Computed values

According to HSE06 on r2SCAN geometries, an In atom (bonded to 6 O at 2.07 to 2.30 Å) in amorphous oxide with a metal composition of In:Ga:Zn = 2:1:2 (quenched, defect-free, sample ID 7) (remark: such values missed their lab check, which had only other elements; a learned potential made the glass) has a quadrupole coupling constant C_Q of ¹¹⁵In of -142 MHz. According to r2SCAN+rVV10, 2H-MoTe2 (P63/mmc) with V on 3.12% of the Mo sites (4.1×10²⁰ cm⁻³) (bulk layered crystal, periodic array of neutral dopants, at the undoped r2SCAN+rVV10 lattice, site symmetry -6m2) (remark: not checked against measurements; the moment in the relaxation may come from a coarse k-mesh) has a magnetic moment per dopant atom of 0.32 Bohr magnetons.